Task: estimate the LDA (VWN) result for tetragonal NbO6Sr2Ti (space group P4/mmm).
Answer: electronic density of states near the Fermi level (within about 0.4 eV) 0.190 states/eV per atom